crystal, symmetry, system, functional, remark, result
MgGa3, Pm-3m, -, DFT (LDA), -, electronic DOS in a window of about ±0.2 eV centered on the Fermi energy 0.352 states/eV per atom; mean magnitude of the group velocity on the Fermi surface 12.45 10⁵ m/s
SnAu3Sb2(100) slab, I4/mmm, 8.0 Å thick film, DFT-r2SCAN, doubtful, electronic DOS in a window of about ±0.2 eV centered on the Fermi energy 0.429 states/eV per atom
FeRh2Pt, I-4m2, -, PBEsol+SOC, -, electronic DOS in a window of about ±0.2 eV centered on the Fermi energy 1.186 states/eV per atom; highest spin moment of any atom 3.002 μB; maximum magnitude of the site-projected orbital moment 0.068 μB
Pd2Au2Bi, P4/mbm, "(100) surface, 10.8 Å film", DFT-HSE06, doubtful: it includes the strain energy of another functional's geometry, E_surf 1.0 J/m²
Sr2HfAlO6, Fm-3m, "neutral Al vacancy, 40-atom cell, from the pure elements", DFT-PBEsol, -, defect formation enthalpy ΔHf 13.6 eV
Ga2Co5Mn(100) slab, I4/mmm, 10.0 Å thick film, HISS, -, net magnetization 1.6 Bohr magnetons per atom
Sn2Ir2Ba, -, "(010)-oriented film, thickness: approx. 12 Å, indexing: ordered cell, substitution: Ge for outermost Sn", SOGGA, -, electronic DOS in a window of about ±0.2 eV centered on the Fermi energy 0.463 states/eV per atom
SnGe8C, Cm, "Al substituting for Ge (site 4 of 8), 1 in 24", DFT-r2SCAN, -, lattice parameter a 6.793 Å; b-axis lattice constant 3.922 Å; c-axis length 16.51 Å; ⟨d⟩ from the doped site to its 4 NNs 2.532 Å; lattice volume change on a per-atom basis -0.209 %